DFT results

We ran HISS on the (111) surface of Y6In2C (space group Fm-3m) (16.8 Å film) and found that its work function is 3.7 eV.
We ran DFT-PBEsol on a Zr2InN(11-20) slab (space group #166) (9.8 Å thick film) and found that its work function is 3.4 eV.
We ran DFT-HSE06 on the (10-10) surface of LuRhSn (space group P-62m) (19.5 Å film) and found that its work function is 3.9 eV.
We ran SOGGA on a (110) surface slab of Mg3La4Sc (around 11 Å in thickness) and found that its work function is 3.0 eV.
When a neutral niobium-site vacancy (V_{Nb}) in a sheet of NbSn2S6 (calculated in a cell of 36 atoms) is calculated with SOGGA, the work function is 6.3 eV.
When a NbFeGe(100) slab (space group #62) (12.5 Å thick film) is calculated with DFT-r2SCAN, the work function is 4.9 eV.
When a Ru2PtAg(11-20) slab (space group #160) (5.4 Å thick film) is calculated with BEEF-vdW, the work function is 4.8 eV.
When the (10-11) surface of NiAu4Sn10 (space group R-3m) (7.9 Å film) is calculated with DFT-PBEsol, the work function is 4.4 eV.